DFT results

Within DFT (LDA), triclinic Hg6SeS5 (P1, triclinic) is found to have an electron effective mass of 0.83 m0.
Within DFT (r2SCAN), orthorhombic HfSi2GeO8 (Cmm2, orthorhombic) is found to have an electron effective mass of 0.48 m0.
trigonal LaRuBiO6 (P312, trigonal) was studied in r²SCAN+rVV10 (remark: doubtful), where its electron effective mass equals 3.64 m0.
triclinic FrCsBr2Cl2 (P-1, triclinic) was studied in DFT-PBEsol, where its electron effective mass equals 1.08 m0.
trigonal BaBi2O6 (P-31m, trigonal) was studied in mTASK, where its electron effective mass equals 0.65 m0.
NaGeAs (P63mc) was studied in DFT-PBEsol (remark: doubtful: the gap is so narrow that the bands may be inverted), where its electron effective mass equals 0.24 m0.
AlRhF6 (R-3) was studied in r²SCAN+D3(BJ)-ATM (remark: doubtful), where its electron effective mass equals 4.94 m0.
monoclinic CaPbCdO2ICl (Cm, monoclinic) was studied in DFT-PBEsol, where its electron effective mass equals 0.77 m0.